Pb2Mg2SSe3 (P3m1, #156) by PBEsol+D3(BJ) -> mean electron mass 0.67 m_e
La4SbP2Se (P2/m, #10) by MACE-MPA-0 (machine-learned potential) -> volume 29.7 Å³/atom
TlH3Cu2S2O10 (C2/m, #12) by SevenNet-0 (machine-learned potential) -> shear modulus (Hill average) 16.50 GPa, Young's modulus (Hill average) 40.72 GPa, Poisson's ratio (Hill average) 0.234, longitudinal speed of sound in a polycrystal 3.289 km/s, transverse speed of sound in a polycrystal 1.939 km/s, elastic Debye temperature 281.5 K
CrTi4N4 (I4/m, #87), biaxially strained by +3.6% in the (001) plane, cell otherwise fixed by PBEsol+DMFT -> largest lasting moment of a d shell in the paramagnet 2.561 μB, largest instantaneous moment of a d shell 3.048 μB
FeBaO2H (P4/mmm, #123), ↑↑↓ spin order by MS-B86bl -> net moment 0.26 μB/atom
Ga2PbNi2 (P63/mmc, #194) by r²SCAN+rVV10 -> volume 16.3 Å³/atom
GaAl6NP6 (Cm) by r2SCAN meta-GGA -> mean electron mass 0.56 m_e
Zr5SnSi2 (I4/mcm) by PET-OMat-S (machine-learned potential) (remark: without LO-TO splitting) -> top optical phonon 353 cm-1
CoIrFe4Si2 (P-4m2, #115) by TM -> density of states within about 0.2 eV of the Fermi level 0.332 states/eV per atom, spin polarisation near the Fermi level 50.55 %, largest spin moment on one atom 2.744 μB
Y5O (R-3m, #166) by r2SCAN meta-GGA -> density 4.768 g/cm³, mean distance to the nearest neighbour 2.995 Å, lattice constant a 3.557 Å, lattice constant c 43.91 Å, mean distance from the O site to its 6 nearest neighbours 2.433 Å
Zn2CdMg2Se5 (I-4m2, #119), +3.6% strain along [100], no Poisson relaxation by PET-MAD-S 1.6 (machine-learned potential) -> energy relative to the unstrained cell 8.469 meV/atom, uniaxial stress, positive in tension 2.940 GPa
Sn3In3Cu4 (P3m1, #156), constrained to the Au4In3Sn3 lattice by DFT (PBEsol) (remark: doubtful) -> density of states within about 0.2 eV of the Fermi level 0.378 states/eV per atom